Task: estimate the GGA-PBE result for substitutional N on the O site (NO) (3-fold site) in ZrO₂ (Pnma, #62) (with 12.5% nitrogen).
Answer: net μ_spin per cell 1 μB and largest on-site spin moment 0.661 μB

Q: What does GGA-PBEsol give for substitutional In on the Si site (InSi) (site 2 of 2) in LaSi₂NbO₈ (I-4m2, #119) (substitution level 1/6) (remark: doubtful)?
A: The net μ_spin per cell is 0.332 μB and the largest on-site spin moment is 0.082 μB.

Q: What does DFT-LDA give for a neutral In vacancy (site 1 of 3) in InGaN2 (P3m1) (36-atom cell)?
A: The net μ_spin per cell is 2.999 μB and the largest on-site spin moment is 0.260 μB.

Task: estimate the SCAN result for a neutral W vacancy (VW) in hexagonal WO₃ (P6/mmm, #191) (periodic cell with 24 atoms) (remark: doubtful: the moment doesn't fit the electron count, so bands are partly filled on this k-mesh).
Answer: net μ_spin per cell 2.728 μB and largest on-site spin moment 0.415 μB